Computed values

- Co2Ni3Zn5 (P4/mmm): r2SCAN meta-GGA (remark: the magnetic order is undecided) maximum local magnetic moment 1.63 μB, saturation magnetization 0.00 T, abs(P(E_F)) 0.0 %, ferromagnetic stabilization energy relative to the lowest competing magnetic order -3 meV per magnetic atom
- IrF3 (R-3c): GGA-PBE B_0 55 GPa